Within hybrid DFT (HSE06), N_O with added H near the a-Al2O3/a-InGaZn4O7 interface (2.2 Å into the amorphous InGaZn4O7 from interface 1) (remark: one site in one model; includes a wider rearrangement of the stack; the passivant doesn't stay bonded at the defect; its depth differs with its charge; not checked against measurements) is found to have a binding energy of H relative to interstitial H at 6.9 Å into the amorphous InGaZn4O7, positive for bound, EF at the a-InGaZn4O7 midgap of -0.43 eV.